Simulation summary

ωB97M-V//r2SCAN+rVV10 gives AlMe2Cl adsorbed on GaN(0001), with three Cl for every four top Ga atoms (coverage 0.95 per nm², reacted: split into AlCH3Cl2 (with Cl from the surface, unbound) and CH3 (on Ga), 1 Al-C bond opened) (remark: not checked against measurements; the slab has an unscreened polarization field; counts from the monomer, though the vapour can be largely dimers; other products may be lower) a reactive chemisorption energy, gas-phase reference (negative = exothermic) of -0.94 eV.